Simulation summary

We ran PBEsol on Cd2SSe (space group Cm) and found that its E_rel (reference: Cm ordering, 44% unlike pairs) is 1.252 meV per atom.

When Ga3PAs2 (space group Cm) is calculated with SCAN (remark: doubtful: it includes the strain energy of another functional's geometry), the E_rel (reference: Cm ordering, 44% unlike pairs) is 0.540 meV per atom.

We ran GFN1-xTB (tight binding) on AlGaAs2 (space group Cm) (ordering with Cm symmetry, 56% of pairs unlike) and found that its E_rel (reference: Cm ordering, 44% unlike pairs) is -4.259 meV per atom.

We ran HSE06 on InGa2Sb3 (space group Cm) (ordering with Cm symmetry, 50% of pairs unlike) (remark: doubtful: it includes the strain energy of another functional's geometry) and found that its E_rel (reference: Cm ordering, 44% unlike pairs) is -5.474 meV per atom.